Calculated properties

Ba2Au (I4/mmm), neutral Ba vacancy, 27-atom cell / vdW-DF2 / density of states within about 0.4 eV of the Fermi level: 0.992 states/eV per atom
TaCo2 (Fd-3m, cubic), indium atom occupying a cobalt lattice site (InCo), substitution level 1/16 / TM / density of states within about 0.4 eV of the Fermi level: 1.294 states/eV per atom / spin polarisation near the Fermi level: -8.99 % / largest spin moment on one atom: 0.252 μB
Cr4BiSe8 (R-3m, rhombohedral), iron atom occupying a chromium lattice site (FeCr) (site 1 of 2), substitution level 1/8 / GGA-PBEsol / density of states within about 0.4 eV of the Fermi level: 0.599 states/eV per atom / spin polarisation near the Fermi level: 39.22 % / net spin moment of the cell: 22.49 μB / largest spin moment on one atom: 2.950 μB
HfPd5Al (P4/mmm) / r²SCAN (remark: doubtful) / density of states within about 0.4 eV of the Fermi level: 0.184 states/eV per atom
Sc2CoSiGe (C2/m, monoclinic) / GGA-PBEsol / density of states within about 0.4 eV of the Fermi level: 0.652 states/eV per atom / shear modulus (Hill average): 79.96 GPa / Young's modulus (Hill average): 197.5 GPa / highest zone-centre vibration of the computed cell: 418.0 cm⁻¹ / Poisson's ratio (Hill average): 0.235 / longitudinal speed of sound in a polycrystal: 6.673 km/s
La2Pt3Zn4In (P-4m2, tetragonal), neutral antisite indium on the lanthanum sublattice (InLa), cell size N_atoms = 30 / N12 / density of states within about 0.4 eV of the Fermi level: 0.532 states/eV per atom
HfZrSe3Te (P-3m1, trigonal), arsenic atom occupying a selenium lattice site (AsSe) (site 1 of 3), substitution level 1/18 / HSE06+D3(BJ) / density of states within about 0.4 eV of the Fermi level: 0.132 states/eV per atom
Zr4WZn3 (P4/mmm, tetragonal), nickel atom occupying a zinc lattice site (NiZn) (next to 1 W, 5 Zn and 8 Zr), substitution level 1/12 / GGA-PBEsol / density of states within about 0.4 eV of the Fermi level: 0.750 states/eV per atom
LaPd8Cu4 (C2/m, monoclinic), gold atom occupying a palladium lattice site (AuPd) (12-fold site), substitution level 1/16 / r2SCAN+SOC / density of states within about 0.4 eV of the Fermi level: 0.567 states/eV per atom
Sr4Zn3Si (Pmm2, orthorhombic) / optB88-vdW / density of states within about 0.4 eV of the Fermi level: 0.743 states/eV per atom
ZrTiSn (P4/nmm, tetragonal), sodium atom occupying a zirconium lattice site (NaZr), substitution level 1/8 / HSE / density of states within about 0.4 eV of the Fermi level: 0.664 states/eV per atom
Mg5In6Al (Immm, orthorhombic) / GGA-PBEsol / density of states within about 0.4 eV of the Fermi level: 0.409 states/eV per atom
PtPdAg14 (Amm2, orthorhombic) / r2SCAN+D3(BJ)-ATM / density of states within about 0.4 eV of the Fermi level: 0.294 states/eV per atom
Ca2La4As3N2 (I4/mmm, tetragonal) / r²SCAN / density of states within about 0.4 eV of the Fermi level: 0.225 states/eV per atom
Ag4SnBi (F-43m), neutral Sn vacancy, 24-atom cell / HSE / density of states within about 0.4 eV of the Fermi level: 0.303 states/eV per atom
MoAl12 (Im-3, cubic), niobium atom occupying an aluminum lattice site (NbAl), substitution level 1/48 / GGA-PBEsol / density of states within about 0.4 eV of the Fermi level: 0.368 states/eV per atom
Ta2Nb2Ir (Fmmm, orthorhombic) / HSE / density of states within about 0.4 eV of the Fermi level: 0.520 states/eV per atom
TaTi7N4 (Immm, orthorhombic), near pair / mBEEF / density of states within about 0.4 eV of the Fermi level: 0.471 states/eV per atom
Pu3Al (P4mm, tetragonal) / TASK / density of states within about 0.4 eV of the Fermi level: 1.886 states/eV per atom / largest spin moment on one atom: 4.964 μB
Ta2IrGa3 (P63/mmc, hexagonal), neutral iridium monovacancy (VIr), cell size N_atoms = 36 / HSE (remark: doubtful: the average over energy may be far from the value at the Fermi level itself, and can even change the other way) / density of states within about 0.4 eV of the Fermi level: 0.399 states/eV per atom
W3Rh5 (Amm2, orthorhombic), neutral rhodium monovacancy (VRh) (site 3 of 3), cell size N_atoms = 32 / r²SCAN / density of states within about 0.4 eV of the Fermi level: 0.764 states/eV per atom
TiCoSi (P-62m, hexagonal), magnesium atom occupying a titanium lattice site (MgTi), x_Mg = 16.7% / LAK / density of states within about 0.4 eV of the Fermi level: 0.563 states/eV per atom
Ni6SiS2 (I4mm, tetragonal), neutral boron interstitial (B(i)), cell size N_atoms = 36 / r2SCAN+rVV10 / density of states within about 0.4 eV of the Fermi level: 0.555 states/eV per atom
CaPtSi (P213, cubic) / GGA-PBEsol / density of states within about 0.4 eV of the Fermi level: 0.319 states/eV per atom